{"formula": "Sc2Ti2B5C", "sg": "Cmcm", "case": "pair: Sc Ti", "xc": "a learned potential, in random cells that it relaxed and DFT didn't", "ordering energy by a learned potential [meV per atom]": 10}